Q: What does optB88-vdW//rev-vdW-DF2 give for the dissociation of adsorbed CH3OH into adsorbed CH3O and H on Ru(10-15) with 1.8 preadsorbed ethylbenzene molecules per nm² (1.69 nm² cell, PhEt: ethylbenzene) (remark: the same calculation in rev-vdW-DF2 missed its lab check on clean surfaces' barriers)?
A: The intrinsic activation energy of the surface step, from the adsorbed reactant is 0.39 eV and the reverse Ea relative to isolated adsorbed products is 1.47 eV.

Task: estimate the r2SCAN+rVV10//rev-vdW-DF2 result for Rh(CH2CHCHCH2)* → Rh(CH2CHCHCH)* + H* on Rh(100) (remark: the same calculation in rev-vdW-DF2 missed its lab check).
Answer: intrinsic activation energy of the surface step, from the adsorbed reactant 0.42 eV